{"formula": "InAl5Sb6", "sg": "C222", "case": "neutral Al vacancy (site 2 of 3), 24-atom cell, from the pure elements", "xc": "PBE+D3(BJ)", "remark": "doubtful: it includes the strain energy of another functional's geometry", "formation enthalpy [eV]": 2.32}
{"formula": "trigonal In₄PAs₂Sb", "sg": "P3m1", "case": "neutral antimony-on-arsenic antisite (site 1 of 2), 32-atom supercell, elemental reference states", "xc": "PBE", "remark": "doubtful: it includes the strain energy of another functional's geometry", "formation enthalpy [eV]": 0.54}
{"formula": "trigonal MgCdTe₂", "sg": "P3m1", "case": "neutral vacancy on the tellurium sublattice (next to 3 Cd and 1 Mg), 36-atom supercell, elemental reference states", "xc": "PBEsol", "formation enthalpy [eV]": 2.68}
{"formula": "Sn₂GeS₂Se₄", "case": "neutral tin-on-selenium antisite (site 3 of 4) in a sheet, 27-atom supercell, elemental reference states", "xc": "MACE-MPA-0+D3(BJ) (machine-learned potential)", "formation enthalpy [eV]": 0.30}
{"formula": "InAl2Sb3", "sg": "Cm", "case": "neutral In vacancy, 30-atom cell, from the pure elements", "xc": "PBEsol+D3(BJ)", "remark": "doubtful: it includes the strain energy of another functional's geometry", "formation enthalpy [eV]": 2.76}
{"formula": "trigonal HfTi₂N₃", "sg": "P3̄m1", "case": "neutral vacancy on the nitrogen sublattice (next to 3 Hf and 3 Ti), 24-atom supercell, elemental reference states", "xc": "PBE", "formation enthalpy [eV]": 2.98}
{"formula": "orthorhombic Hf₇ZrC₄N₄", "sg": "Fmm2", "case": "neutral vacancy on the hafnium sublattice (site 4 of 5), 32-atom supercell, elemental reference states", "xc": "PET-MAD-S 1.6 (machine-learned potential)", "formation enthalpy [eV]": 4.50}
{"formula": "tetragonal Si₃CGe₂", "sg": "I4̄m2", "case": "neutral carbon-on-germanium antisite, 30-atom supercell, elemental reference states", "xc": "PET-MAD-S 1.6 (machine-learned potential)", "formation enthalpy [eV]": 0.11}
{"formula": "half-Heusler ZrCoBi", "case": "neutral bismuth-on-cobalt antisite, 24-atom supercell, elemental reference states", "xc": "MACE-MPA-0+D3(BJ) (machine-learned potential)", "formation enthalpy [eV]": 6.11}
{"formula": "wurtzite MgTe", "sg": "P6₃mc", "case": "neutral vacancy on the magnesium sublattice, 36-atom supercell at -0.75% equibiaxial strain parallel to (0001), Mg-rich growth conditions", "xc": "PBEsol+D3", "remark": "doubtful: it includes the strain energy of another functional's geometry", "formation enthalpy [eV]": 4.20}
{"formula": "monoclinic MgZn₂O₃", "sg": "Cm", "case": "neutral magnesium-on-zinc antisite (site 3 of 4), 36-atom supercell, elemental reference states", "xc": "PBE", "formation enthalpy [eV]": -2.46}
{"formula": "rhombohedral ScInN₂", "sg": "R3̄m", "case": "neutral scandium-on-indium antisite, 28-atom supercell, elemental reference states", "xc": "r2SCAN", "formation enthalpy [eV]": -4.47}
{"formula": "rhombohedral GaAl₃O₆", "sg": "R3", "case": "neutral vacancy on the aluminum sublattice (site 3 of 3), 40-atom supercell, elemental reference states", "xc": "MACE-MPA-0 (machine-learned potential)", "formation enthalpy [eV]": 11.93}
{"formula": "SnGeSi4N8", "sg": "Pm", "case": "neutral Si vacancy (site 1 of 4), 28-atom cell, from the pure elements", "xc": "PBE", "formation enthalpy [eV]": 10.70}
{"formula": "trigonal Pd₆GeSi₂", "sg": "P3", "case": "neutral vacancy on the silicon sublattice (site 1 of 2), 27-atom supercell, elemental reference states", "xc": "r2SCAN+rVV10", "remark": "doubtful: it includes the strain energy of another functional's geometry", "formation enthalpy [eV]": 2.85}
{"formula": "trigonal TiMo₇N₈", "sg": "P3m1", "case": "neutral titanium-on-molybdenum antisite (site 1 of 3), 32-atom supercell, elemental reference states", "xc": "SevenNet-l3i5 (machine-learned potential)", "formation enthalpy [eV]": -2.49}
{"formula": "CdMg3S3Te", "sg": "P3m1", "case": "neutral S vacancy (next to 3 Cd and 1 Mg), 32-atom cell, from the pure elements", "xc": "PBEsol", "formation enthalpy [eV]": 3.20}
{"formula": "rhombohedral Sr₂NCl", "sg": "R3̄m", "case": "neutral vacancy on the chlorine sublattice, 28-atom supercell at +1% equibiaxial strain parallel to (0001), pure elements as reservoirs", "xc": "SevenNet-0+D3(BJ) (machine-learned potential)", "formation enthalpy [eV]": 4.72}
{"formula": "Cs2LiIrC6N6", "sg": "Fm-3m", "case": "neutral Cs vacancy, 32-atom cell, from the pure elements", "xc": "r2SCAN", "remark": "doubtful: it includes the strain energy of another functional's geometry", "formation enthalpy [eV]": 5.81}
{"formula": "orthorhombic Na₄Cl₃Br", "sg": "Immm", "case": "neutral vacancy on the bromine sublattice, 32-atom supercell at -0.75% equibiaxial strain parallel to (100), pure elements as reservoirs", "xc": "r2SCAN+rVV10", "remark": "doubtful: it includes the strain energy of another functional's geometry", "formation enthalpy [eV]": 4.73}
{"formula": "monoclinic Ga₅AlPAs₅", "sg": "Pm", "case": "neutral vacancy on the arsenic sublattice (site 5 of 5), 24-atom supercell, elemental reference states", "xc": "PBEsol", "remark": "doubtful: it includes the strain energy of another functional's geometry", "formation enthalpy [eV]": 3.26}
{"formula": "rhombohedral ScNbC₂", "sg": "R3̄m", "case": "neutral scandium-on-niobium antisite, 28-atom supercell, elemental reference states", "xc": "MACE-MPA-0 (machine-learned potential)", "formation enthalpy [eV]": 0.77}
{"formula": "HfO2", "sg": "Pca21", "case": "neutral Hf vacancy, 24-atom cell, O-rich", "xc": "r2SCAN+D3(BJ)-ATM", "remark": "doubtful: it includes the strain energy of another functional's geometry", "formation enthalpy [eV]": 5.69}
{"formula": "monoclinic Na₃AlGeSe", "sg": "Cc", "case": "neutral native selenium interstitial, 24-atom supercell, elemental reference states", "xc": "PBEsol", "formation enthalpy [eV]": -1.35}